DFT results

According to r2SCAN, a platinum-vacancy complex in Nb (Im-3m) (at the lowest point of the migration energy curve) (remark: the same calculation in PBEsol missed its lab check) has a minimum principal component of the elastic dipole tensor (positive = expansive) of -13.6 eV, a P2, elastic dipole tensor eigenvalue with P1 ≤ P2 ≤ P3 (positive for expansion) of -13.6 eV and a maximum eigenvalue of the elastic dipole tensor Pij (positive = expansive) of -11.7 eV.
At the LDA level, gallium and scandium co-doped monoclinic ZrO2 (P21/c) on 3.12% and 3.12% of cation sites respectively, with 1.56% of O sites vacant for charge compensation (no applied stress, one SQS realization with cell contents Zr30GaScO63) (remark: not checked against measurements) shows a smallest pseudocubic lattice constant of 5.089 angstrom, an intermediate-length cell edge in the pseudocubic setting of 5.164 angstrom and a longest pseudocubic axis of 5.233 angstrom.